- non-crystalline In–Ga–Zn oxide with [In]:[Ga]:[Zn] = 1:2:1, O atom (bonded to 1 In and 2 Ga at 1.80 to 2.12 Å), defect-free, quenched sample 2: r2SCAN with semicore states (remark: such values missed their lab check; a learned potential made the glass) ¹⁷O quadrupolar coupling constant C_Q 4.40 MHz
- clean (111) surface of bixbyite In2O3, ligand transfer O* + COF2 → O-COF* + F*, which hands F to a top In atom (originally bonded to 5 O), 1.78 nm² cell: r2SCAN+rVV10 length of the newly formed F-In bond in the product 2.01 Å, length of the newly formed C-O bond in the product 1.31 Å
- non-crystalline InGaZnO4 carrying 6.9 OH per nm² of surface, C atom (bonded to 3 H and C; one of 3 alike) of intact adsorbed GaEt3, coverage 0.86 per nm²: r2SCAN on r2SCAN+rVV10 geometries (remark: one small patch, and a learned potential made the glass; the surface is metastable, as it has a lower form) ground-state partial charge on C from Bader analysis 0.01 e, final-state partial charge on C from Bader analysis, including the charge of the core hole -1.09 e, adsorbate's uptake of Bader electrons in response to core ionisation (overstates the charge transfer) 0.08, CLS_max − CLS_min for C 1s over like atoms (initial state) 0.11 eV
- gas-phase reaction Li(NEtMe) → LiH + MeN=CHMe: transition-state theory on ωB97M-V//PBE0-D3(BJ) (remark: not checked against measurements; the saddle lies below the separated products) base-10 logarithm of the high-pressure limiting rate constant (in s⁻¹) at 200 °C 3.2, base-10 logarithm of the high-pressure limiting rate constant (in s⁻¹) at 300 °C 5.7, base-10 logarithm of the high-pressure limiting rate constant (in s⁻¹) at 400 °C 7.2
- gas-phase reaction BH2(NEt2) → BH2 + NEt2: CCSD(T)//PBE0-D3(BJ) (remark: not checked against measurements) reaction enthalpy for bond cleavage at 298 K 547.9 kJ/mol
- interstitial Cu in amorphous HfO2, Fermi level at mid-gap: r2SCAN+rVV10 on r2SCAN geometries (remark: not checked against measurements; a learned potential made the glass) most stable charge state 1 e
- the aqueous cleavage of the Sn-O bond of Sn(OH)3-OZn(OH)(H2O)2 (a cluster model of an oxide of In, Ga, Zn or Sn, such as IGZO or ITO) by F⁻, 3 further explicit waters, etchant at 1 mol/L, a path on which the metal first binds the new group: ωB97M-V/C-PCM//B3LYP-D4 (remark: this method missed its lab check; the change with temperature is unreliable; the metal has fewer neighbors than in many solids, so may react far more easily than its film; the metal may hold too few waters; ωB97M-V's barriers on metals are below measured ones; forms with a further bridge, which can be much lower, were left out) log₁₀(k_TST/s⁻¹) per bond (80 °C, [etchant] = 1 M) 5.2
- the Σ19 (532)[-111] symmetric tilt grain boundary in fcc Rh: PBEsol (remark: the same calculation in r2SCAN missed its lab check) σGB (grain boundary energy) 1.546 J m⁻²
- CuAu3 (Pm-3m), averaged over orientations, single crystal with fully diffuse surfaces: RPBE + a Boltzmann size-effect model (remark: not checked against measurements; its bulk resistivity comes from a calculation that missed its lab check) ρ(295 K) of a square wire, w = h = 5 nm 25.6 micro-ohm cm, ρ(295 K) of a square wire, w = h = 10 nm 15.4 micro-ohm cm, ρ(295 K) of a square wire, w = h = 20 nm 10.3 micro-ohm cm, ρ(295 K) of a square wire, w = h = 50 nm 7.11 micro-ohm cm
- loss of one H atom from adsorbed CH3CH(CH3)OH to the Ir(111) surface, leaving CH3CH(CH2)OH* and H*: r2SCAN+rVV10//rev-vdW-DF2 (remark: the same calculation in rev-vdW-DF2 missed its lab check) transition-state energy relative to the adsorbed reactant 0.59 eV, TS energy vs. gas-phase reactant -0.50 eV
- AlN:La (8.33 cat%), layered hexagonal structure with the layers fixed flat, clamped to the wurtzite phase's (0001) plane at 0% biaxial strain, one quasi-random Al44La4N48 cell: PBEsol (remark: not checked against measurements) cell parameter a 3.187 Å, c-axis lattice constant 4.684 Å
- non-crystalline HfO2 with 6.7 surface OH groups per square nanometer, reaction O-H* + SiMe2(NMe2)2 → O-SiMe2(NMe2)* + HNMe2 (SiMe2(NMe2)2 = bis(dimethylamino)dimethylsilane), 1.19 nm² cell, gas at 10 Pa: transition-state theory on rev-vdW-DF2//r2SCAN+rVV10 (remark: this method missed its lab check on sticking probabilities; one patch of a glass that a learned potential made) Arrhenius activation energy at 250 °C, relative to the adsorbed state 0.53 eV, log10 of the surface reaction rate constant relative to the adsorbed state, k in s⁻¹, T = 250 °C 5.8, log kb (base 10, backward reaction, s⁻¹) at 250 °C 2.9, log10 of the reaction probability at 250 °C -6.2
- gas-phase reaction [ZnMeI]2 → 2 ZnMeI: ωB97M-V//PBE0-D3(BJ) (remark: not checked against measurements) ΔH_diss at 298 K 51.5 kJ/mol, free energy change ΔG for the reaction at 298 K, 1 bar 17 kJ/mol, free energy change ΔG for the reaction at 500 K, 1 bar -11 kJ/mol, free energy change ΔG for the reaction at 700 K, 1 bar -39 kJ/mol
- non-crystalline In–Ga–Zn oxide with [In]:[Ga]:[Zn] = 1:3:6, Zn atom (bonded to 4 O; 2.98 Å from the defect) at an O vacancy holding one H (charge +1; as H on metal; the missing O was bonded to 1 In and 2 Zn; nearest metals Zn at 1.9 Å, In at 2.1 Å, Zn at 2.4 Å, Zn at 3.0 Å and Zn at 3.0 Å): r2SCAN (remark: not checked against measurements; a learned potential made the glass; without the cell's charged background, about 0.2 eV higher per unit of positive charge; with the core hole its sign may differ) initial-state Zn 1s binding energy relative to the average for zinc in the defect-free film 0.20 eV, initial-state Zn 1s core-level shift (CLS) from the same atom's binding energy in the pristine structure 0.20 eV
- bare tungsten(110), H2O adsorbed on a full inhibitor layer of bis(dimethylamino)dimethylsilane (bound by SiMe2(NMe2)2 → SiC4H12N* + C2H6N*; 1.3 per nm²), 1.48 nm² cell, gas at 10 Pa: transition-state theory on r2SCAN+rVV10 (remark: this method missed its lab check on layers' densities and losses) common logarithm of the fraction of sites occupied by the intact molecule at equilibrium at 250 °C, disregarding reactions -8.9
- the gas-phase ion-pair formation e⁻ + InH(OiPr) → InH⁻ + OiPr⁺ (rearranged) + e⁻: ωB97M-V//ωB97X-D3(BJ) (remark: not checked against measurements) 0 K thermochemical threshold energy 7.17 eV
- gas-phase DEA reaction MoCl2(OH) + e⁻ → MoCl(OH) + Cl⁻: B2GP-PLYP-D3(BJ)//ωB97X-D3(BJ) (remark: not checked against measurements) 0 K thermochemical threshold energy 0.68 eV
- copper (Fm-3m), pair of boron and oxygen interstitials, 108-site supercell, 4.26 Å apart, sharing no host neighbours, B beside 6 Cu, O beside 6 Cu: PBEsol on rescaled r2SCAN geometries (remark: not checked against measurements; the lone B has another site of nearly the same energy; may not be converged with the k-mesh) E_bind (> 0 attractive, < 0 repulsive) 0.053 eV
- polar-oriented Al0.25Ga0.75N with SiO2 overlayers, N atom (bonded to 4 Ga at 1.94 to 1.99 Å; 1.3 Å into the Al0.25Ga0.75N from the interface at the metal face (0001) of Al0.25Ga0.75N) in a stack: HSE06 (remark: one small model of the interface) nitrogen partial atomic charge (IAO scheme, ground state) -0.86 e
- hydroxylated (101) surface of α-cristobalite SiO2, 4.9 OH nm⁻², all single silanols, reaction O-BCl2* + H2O → O-BCl(OH)* + HCl (co-reactant's ligand exchange; following O-H* + BCl3 → O-BCl2* + HCl; the grafted B is bonded to one O of the surface), 1.63 nm² cell: rev-vdW-DF2//r2SCAN+rVV10 (remark: not checked against measurements) reactant adsorption energy (negative if bound) -0.85 eV, E(separated products) − E(separated reactants) -0.47 eV, overall reaction energy at the best site found, separated reactants to separated products -0.61 eV, reaction energy excluding product desorption (separated reactants to adsorbed products) -0.87 eV, E_des of the gaseous product 0.40 eV
- amorphous Al2O3, reaction Al-O + HBr → Al-Br + H-O of one molecule with one Al-O bond, at one 1.79 Å bond picked as typical, with the attacked Al bonded to 4 O, and the leaving O to 3 Al at angles of 125° and 134° to the bond: r2SCAN+rVV10 (remark: a learned potential made the glass; other bonds change too; the molecule falls apart with no barrier) zero-point vibrational energy correction to the reaction energy (isolated molecule and bare glass as reactants) 0.18 eV
- reactant complex of the gas-phase protolysis Pt(acac)2 + CH3OH → Pt(CH3O)(acac) + Hacac, singlet; Hacac: acetylacetone (enol), acac: acetylacetonate: ωB97X-D3(BJ) H-O bond distance (bond that forms during the reaction) 2.26 Å, H–O Mayer BO (bond made in the reaction) 0.00
- perovskite cell of 4 SrTiO3 units with 1 of its titanium atoms replaced by germanium, stress-free, space group P4/m: r2SCAN+rVV10 (remark: not checked against measurements) maximum oxygen offset with respect to its site in the ideal structure 0.12 Å
- reaction Ta(N(CH3)2)2* → Ta(CH3NCH2)(N(CH3)2)* + H* on Si-terminated TaSi2(10-12): rev-vdW-DF2 (remark: this method puts whole depositions too far uphill) reaction energy with each species adsorbed separately 0.04 eV
- oxidation of the Ge–Si bond in the SiGe cluster model GeH(SiH3)(OH)-SiH3 by H2O2 in aqueous solution, 3 further explicit waters, etchant at 1 mol/L, multistep oxidation: ωB97M-V/SMD//B3LYP-D4 (remark: this method missed its lab check; ωB97M-V's barriers for Ge and SiGe are far above those from measured etch rates) Gibbs free energy barrier at 25 °C (largest rise from the reactants or any preceding minimum) 87.0 kJ/mol, log₁₀(k_TST/s⁻¹) per bond (25 °C, [etchant] = 1 M) -2.5, base-10 logarithm of the second-order rate constant per bond in L/(mol·s) from the Eyring equation at 25 °C and infinite dilution -2.5
- an O vacancy in amorphous In-Zn oxide (In:Zn = 1:2), mean over sites: HSE06 (remark: a learned potential made the glass; not checked against measurements; the RPA puts such levels lower in energy; leaves out sites that trap nothing, so probably too deep for the whole film; some of its traps are shallow in r2SCAN, and may ionise in a larger cell) (2+/0) level's depth below the conduction band minimum -0.25 eV, depth of the ε(+2/0) transition level below the CBM, after any downhill hop at each charge -0.50 eV, depth of the +2/0 charge-transition level below the conduction-band minimum, same site for both charge states -0.10 eV
- gas-phase reaction MoF6 + H2O2 → Mo(OOH)F5 + HF: ωB97X-D3(BJ) distance between the Mo and F atoms of the reacting bond in the first reactant 1.82 Å, first-reactant Mayer bond order for the Mo–F bond that undergoes reaction 0.97, Mo Hirshfeld charge (first reactant) 1.15 e, H–O interatomic distance for the bond undergoing reaction in the second reactant 0.97 Å, MBO(H–O) for the reacting bond in the second reactant 0.98
- unsupported (100) nanosheet comprising 8 cationic layers of t-Hf0.5Zr0.5O2 (P42/nmc), indexed on a 3.6 × 3.6 × 5.2 Å cell, Hf and Zr in alternate planes, with 1 H2O taken up on each face per 37 Å² cell: r2SCAN+rVV10 (remark: not checked against measurements; it may have no barrier to the lower form; sensitive to the arrangement of H; only metastable) absolute vacuum-level difference between the two surfaces 1.05 eV
- boron nitride (F-43m), B-site Sb, charge +1, 1 unpaired electron, no free-carrier scattering, 1e20 defects/cm³: HSE06 (partly with r2SCAN force constants) + T-matrix and Boltzmann transport (remark: the same calculation in r2SCAN missed its lab check on dopants that give free carriers; the defect's scattering is probably a little low; leaves out scattering by the defect's spin or reorientation; from a small supercell, whose images affect the defect strongly) kL (T = 200 K) 360 W/m·K, kL (T = 400 K) 267 W/m·K, kL (T = 600 K) 241 W/m·K
- gaseous Si(OH)3, name: trihydroxosilicon: CCSD(T)//ωB97X-D3(BJ) (remark: not checked against measurements) vertical IP 8.20 eV, adiabatic IP 6.70 eV, EA_vert 0.71 eV, adiabatic electron affinity EA_ad 1.36 eV, vertical detachment energy of the anion 2.22 eV
- KTaO3 in its perovskite form, (001) film at -1% biaxial strain, space group P4mm, pseudocubic axes a ≤ b: LDA (remark: the same calculation in PBEsol on the r2SCAN+rVV10 structure missed its lab check) high-frequency dielectric constant along a 5.43, optical dielectric constant along the b axis 5.43, optical permittivity ε∞ along c 5.43
- amorphous Ga-Zn-O with Ga:Zn = 1:5, Zn atom (neighbours O at 1.94, 1.96 and 2.03 Å; H at 1.72 Å; nearest metal Zn at 2.67 Å; 1.72 Å from the defect) at an O vacancy holding one H (charge -1; as H on metal; the missing O was bonded to 4 Zn; nearest metals Zn at 1.4 Å, Zn at 1.6 Å, Zn at 1.8 Å, Zn at 2.2 Å and Zn at 3.6 Å): HSE06 ΔSCF on r2SCAN geometries (remark: not checked against measurements; a learned potential made the glass; metals trap two of the electrons, and in HSE06 such forms are almost never as stable as charge +1; without the cell's charged background, about 0.2 eV higher per unit of positive charge) Zn 2p BE shift vs. mean Zn BE of the defect-free film 0.43 eV